Computed values

Calculations on an excess hydrogen atom in a-WSi2 (one structural model, bottleneck (highest saddle) of the easiest percolating pathway, distances to W: 1.81, 1.82, 1.86 Å) with r²SCAN (remark: a learned potential made the glass) yield an imaginary vibrational frequency of H in the fixed host (lowest of three modes) of 379 cm⁻¹, a vibrational frequency of H in the fixed host (middle of three modes) of 1491 cm⁻¹ and a vibrational frequency of H in the fixed host (highest of three modes) of 1699 cm⁻¹.
Calculations on an excess hydrogen atom in a-Pd78Cu6Si16 (single cell, lowest-energy site, Pd neighbors at 1.81, 1.83, 1.86 and 2.23 Å) with r²SCAN (remark: a lowest site has an imaginary mode, so a lower one may exist; a learned potential made the glass) yield an imaginary vibrational frequency of H in the fixed host (lowest of three modes) of 72 cm⁻¹, a vibrational frequency of H in the fixed host (middle of three modes) of 791 cm⁻¹ and a vibrational frequency of H in the fixed host (highest of three modes) of 911 cm⁻¹.
Calculations on an extra H atom in amorphous Ta36Si14N50 (in one cell, at the highest saddle of the easiest endless path, with nearby atoms Si 1.56, Ta 1.81, Ta 1.84 Å away) with r²SCAN (remark: a learned potential made the glass) yield an imaginary vibrational frequency of H in the fixed host (lowest of three modes) of 753 cm⁻¹, a vibrational frequency of H in the fixed host (middle of three modes) of 1687 cm⁻¹ and a vibrational frequency of H in the fixed host (highest of three modes) of 2025 cm⁻¹.
Calculations on an excess hydrogen atom in a-Ta50N32O18 (in one cell, at the highest saddle of the easiest endless path, with nearby atoms Ta 1.83, Ta 1.84, Ta 1.89, O 2.10 Å away) with r²SCAN (remark: a learned potential made the glass) yield an imaginary vibrational frequency of H in the fixed host (lowest of three modes) of 586 cm⁻¹, a vibrational frequency of H in the fixed host (middle of three modes) of 1603 cm⁻¹ and a vibrational frequency of H in the fixed host (highest of three modes) of 1978 cm⁻¹.
With r²SCAN, we obtain for an extra H atom in amorphous TiN (in one cell, at the highest saddle of the easiest endless path, with nearby atoms N 1.40, Ti 1.78, Ti 2.26 Å away) (remark: a learned potential made the glass) an imaginary vibrational frequency of H in the fixed host (lowest of three modes) of 1272 cm⁻¹, a vibrational frequency of H in the fixed host (middle of three modes) of 833 cm⁻¹ and a vibrational frequency of H in the fixed host (highest of three modes) of 1549 cm⁻¹.
With r²SCAN, we obtain for an excess hydrogen atom in a-Ir45Ta55 (in one cell, at the highest saddle of the easiest endless path, with nearby atoms Ir 1.68, Ta 1.88, Ta 1.91 Å away) (remark: a learned potential made the glass) an imaginary vibrational frequency of H in the fixed host (lowest of three modes) of 621 cm⁻¹, a vibrational frequency of H in the fixed host (middle of three modes) of 1550 cm⁻¹ and a vibrational frequency of H in the fixed host (highest of three modes) of 1799 cm⁻¹.